{"formula": "cubic NbBaO3", "case": "(100) facet", "xc": "r2SCAN+rVV10", "surface formation energy [J m-2]": 1.5}
{"formula": "Sc4IrIn3", "sg": "P4/mmm", "case": "(103) surface", "xc": "r2SCAN+rVV10", "surface formation energy [J m-2]": 1.5}
{"formula": "C-type AlP3O9", "case": "(11-1) facet", "xc": "r²SCAN", "surface formation energy [J m-2]": 1.2}
{"formula": "Fe2P-type Pt2Ge", "sg": "P-62m", "case": "(21-31) facet", "xc": "r²SCAN", "surface formation energy [J m-2]": 1.3}
{"formula": "GaAlI4", "sg": "Pnna", "case": "(001) surface", "xc": "r²SCAN", "surface formation energy [J m-2]": 0.0}
{"formula": "In2Cu2La", "sg": "C2/m", "case": "(310) facet", "xc": "r2SCAN+rVV10", "surface formation energy [J m-2]": 1.0}
{"formula": "Mn5Si3-type Y5Si3", "case": "(0001) facet", "xc": "r²SCAN", "surface formation energy [J m-2]": 1.2}
{"formula": "double perovskite IrFeCa2O6", "case": "(111) facet", "xc": "r²SCAN", "surface formation energy [J m-2]": 1.3}
{"formula": "WZr2Si2", "sg": "P4/mbm", "case": "(221) facet", "xc": "r²SCAN", "surface formation energy [J m-2]": 2.3}